1. Zn2CdSe3 (Cmc21): r2SCAN+D4 enthalpy of mixing ΔH_mix from the P63mc end members CdSe and ZnSe 2.197 meV atom⁻¹
2. BeAg2TiSe4 (I-42m): SevenNet-l3i5 (machine-learned potential) shear modulus (VRH average) 10.92 GPa, isotropic Young's modulus in the Voigt–Reuss–Hill (VRH) scheme 30.60 GPa, C11 58.94 GPa, C12 44.64 GPa, C13 48.24 GPa, C33 72.34 GPa
3. SrLi2GeS2Se2 (C2), -1% biaxial strain in the (001) plane: PET-OMat-S+D3(BJ) (machine-learned potential) E_strain 1.247 meV atom⁻¹, average in-plane normal stress (+ tensile, − compressive) -0.920 GPa
4. PtAgCu3 (R3m): EAM (force field) lowest zone-centre optic mode frequency (negative when imaginary) 46.23 cm-1
5. MgSc3Ir2 (P4/mmm): DFT-r2SCAN atomic volume 19.4 Å³/atom
6. VW (Amm2): DFT-HSE06 calculated band gap 0.00 eV
7. Nb3CoAl3Ga2 (P-62m): DFT (LDA) (remark: doubtful) atomic volume 14.8 Å³/atom
8. PtFe2Ni (R-3m): LDA (VWN) mean density of states in a window of roughly ±0.2 eV centred on EF 0.984 states/eV per atom, mean carrier speed at the Fermi energy 3.251 10⁵ m/s, spin polarization P close to the Fermi level -61.68 %, largest atomic spin magnetic moment 2.707 μB